Computed values

## hexagonal ordered W0.75Mo0.25S2 in P-6m2
GFN1-xTB (tight binding) results
remark: doubtful: it relaxed to a cell whose proportions differ from the given one's by over 8%; without LO-TO splitting
top optical phonon: 450 cm-1

## rhombohedral Ca2AlTaO6 in R-3
DFT (PBEsol) results
mean electronic relative permittivity: 4.366
long-wavelength refractive index (mean over directions): 2.089
birefringence (extraordinary less ordinary index): -0.035

## AgGaP2Se5S in P1
rVV10 results
remark: doubtful: the gap is so narrow that the bands may be inverted
hole mass (harmonic mean over directions): 0.655 m_e

## trigonal InAl5As3P3 in P3m1, -3% biaxial strain parallel to (0001), zero out-of-plane strain
DFT (r2SCAN) results
energy relative to the unstrained cell: 26.32 meV/atom
mean in-plane stress, positive in tension: -6.641 GPa

## CaCdVO4 in Cm
DFT-LDA results
largest spin moment on one atom: 1.098 μB

## rhombohedral NaOsF6 in R-3m
vdW-DF-C09 results
remark: without LO-TO splitting
top optical phonon: 669 cm-1

## trigonal KMgPCl6 in P312
PBEsol+D3 results
mean electron mass: 1.32 m_e

## monoclinic ordered CuIn0.5Ga0.5Se1.5S0.5 in Cm
hybrid DFT (HSE06) results
mean electron mass: 0.11 m_e

## orthorhombic ordered In0.25Al0.75P0.5As0.5 in Cmm2
DFT (PBEsol) results
lowest optical phonon at the zone centre (negative if imaginary): 75.16 cm⁻¹
mean lattice thermal conductivity at 300 K: 22.47 W/(m K)
mean lattice thermal conductivity at 300 K with a single isotope of each element: 22.51 W/(m K)

## hexagonal LiVTe2 in P6_3/mmc, under biaxial strain of +1% in the (0001) plane
DFT-LDA results
computed smallest direct gap: 0.537 eV

## tetragonal Zr5Ru3 in P4/mmm, -2.25% axial strain in the [110] direction
DFT (r2SCAN) results
lattice constant a: 3.261 Å
lattice constant c: 13.91 Å
density: 8.529 g/cm³
mean distance to the nearest neighbour: 2.788 Å
shortest distance from Zr to its first shell of neighbours: 2.787 Å
longest distance from Zr to its first shell of neighbours: 3.711 Å

## orthorhombic LaBrI2 in Cmcm, under biaxial strain of -1.5% in the (010) plane
B3PW91 results
computed smallest direct gap: 3.686 eV

## tetragonal TaZnGaAl in I-4m2
MACE-MPA-0 (machine-learned potential) results
bulk modulus: 143 GPa

## PtTe5 in Cmmm
optPBE-vdW results
remark: without LO-TO splitting
top optical phonon: 152 cm-1

## Y2Sc2AlN5 in R3m, +1% uniaxial strain along [1-100]
DFT (r2SCAN) results
energy relative to the unstrained cell: 1.024 meV/atom
uniaxial stress, positive in tension: 2.688 GPa

## rhombohedral As2SSe2 in R-3m, under biaxial strain of -3% in the (0001) plane
DFT-LDA results
lowest optical phonon at the zone centre (negative if imaginary): 67.85 cm⁻¹